Calculated properties

An O atom (bonded to 1 In and 2 Ga at 1.89 to 2.10 Å) in amorphous indium gallium zinc oxide with an atomic ratio of In:Ga:Zn = 1:2:1 (defect-free, quenched sample 1) was studied in LAK on r2SCAN geometries (remark: such values missed their lab check; a learned potential made the glass), where its C_Q (e²qQ/h) of ¹⁷O equals 4.50 MHz.
Within HSE06 on r2SCAN geometries, an O atom (bonded to 2 In and 1 Ga; 3.77 Å from the defect) at interstitial H (charge -1; as H on metal; nearest metals Zn at 1.8 Å, In at 2.0 Å, Zn at 2.1 Å, Ga at 3.1 Å and Ga at 3.4 Å) in amorphous InGaZnO4 (cooled at 3 K/ps) (remark: such values missed their lab check; a learned potential made the glass; usually not the lowest form at this charge; includes a lasting rearrangement of the glass) is found to have a C_Q (e²qQ/h) of ¹⁷O of 5.58 MHz.